| Formula | Space group | Functional | Remark | Net magnetic moment [μB per atom] |
|---|---|---|---|---|
| InTe5 | Cm | r2SCAN+rVV10 | - | 0.00 |
| neodymium lead oxide (Nd2PbO) | P4/nmm, No. 129 | HSE06 | 4f moments left out | 0.00 |
| Pb2Tm6MnS14 | P3 | r2SCAN | 4f moments left out; the magnetic order is undecided | 0.22 |
| strontium palladium silicide (SrPd2Si2) | I4/mmm, No. 139 | r2SCAN | - | 0.00 |
| tantalum telluride (Ta2Te9) | P-1, No. 2 | r2SCAN+rVV10 | - | 0.00 |
| hafnium zirconium nitride (HfZr2N3) | P-3m1, No. 164 | r2SCAN | - | 0.00 |
| Ba4CuGa3 intermetallic | Pmm2, No. 25 | r2SCAN+rVV10 | the magnetic order is undecided | 0.00 |
| gallium vanadium oxide (GaV2O6) | Cm, No. 8 | r2SCAN+U | the magnetic order is undecided | 0.11 |
| MnP-type ZrTe | Pnma, No. 62 | r2SCAN+rVV10 | - | 0.00 |
| AgMoO2(AsO4) | P212121, No. 19 | r2SCAN | - | 0.00 |
| DyPt2Si2 | I4/mmm | r2SCAN+rVV10 | 4f moments left out | 0.00 |
| AgAsSe2 | R-3m, No. 166 | rev-vdW-DF2 | - | 0.00 |
| La4Pt3Ag | Pmm2 | r2SCAN | - | 0.00 |
| YZnSn intermetallic | P63/mmc, No. 194 | r2SCAN | - | 0.00 |
| cubic NpPd3 | - | r2SCAN | - | 0.00 |
| MoCr5 intermetallic | Cmmm, No. 65 | r2SCAN | - | 0.02 |
| sodium hafnium tungsten oxide (Na2HfWO6) | R-3, No. 148 | r2SCAN | - | 0.00 |
| Li2Cu2MgSi4O12 | P-1, No. 2 | r2SCAN+U | - | 0.00 |
| strontium copper nitride (Sr2CuN2) | I4/mmm, No. 139 | r2SCAN | the magnetic order is undecided | 0.20 |
| ZnTeO4 | P21/c | r2SCAN+rVV10 | - | 0.00 |
| Cd3Se2S | Cc | r2SCAN | - | 0.00 |
| scandium lead sulfide (Sc3PbS) | Pnma, No. 62 | r2SCAN | - | 0.00 |
| palladium sulfide (Pd3S4) | Fd-3m, No. 227 | r2SCAN | - | 0.00 |
| BaPd2Al5 intermetallic | P4mm, No. 99 | r2SCAN | - | 0.00 |